Computed values

surface reaction SiCl2N(C(CH3)(NCH3))(CH3)(ads) → SiClN(C(CH3)(NCH3))(CH3)(ads) + Cl(ads) on NiSi(111) (Ni/Si termination) by harmonic transition-state theory on optB88-vdW//rev-vdW-DF2 (remark: the same calculation in rev-vdW-DF2 missed its lab check on barriers) → base-10 logarithm of the forward reaction rate constant in s⁻¹ at 200 °C 8.8, base-10 logarithm of the forward reaction rate constant in s⁻¹ at 300 °C 9.8, base-10 logarithm of the forward reaction rate constant in s⁻¹ at 400 °C 10.6, 300 °C reverse rate constant per site at unit coverages, log10(k/s⁻¹) 7.2
InGaZnO4 quenched into the amorphous state at 3 K ps⁻¹, Ga atom (bonded to 4 O; to 5 O without the defect; 2.39 Å from the defect) at an O vacancy (charge 0; the missing O was bonded to 3 Ga; nearest metals Ga at 1.7 Å, Ga at 1.9 Å, Ga at 2.4 Å, Ga at 2.8 Å and Zn at 3.3 Å) by HSE06 on r²SCAN geometries (remark: such values missed their lab check; a learned potential made the glass) → NQCC C_Q for Ga-71 32.7 MHz
the gas-phase dissociation MoCl(OEt)⁻ → Mo(OEt) + Cl⁻ by ωB97M-V//ωB97X-D3(BJ) (remark: not checked against measurements) → 0 K dissociation energy 2.19 eV
alpha-quartz silicon(IV) oxide (space group P3_221, No. 154), Na atom occupying a Si lattice site, growth conditions chosen to minimise the dopant's formation energy, chemical potentials of -2.66 eV (Na) and -6.86 eV (Si) referenced to the elements by r²SCAN with HSE06 band edges + a polaron self-interaction correction (remark: not converged with the cell's size; not checked against measurements) → ΔE_f(q = -2) with the Fermi energy at the VBM 13.77 eV, formation energy with the Fermi level at midgap 5.98 eV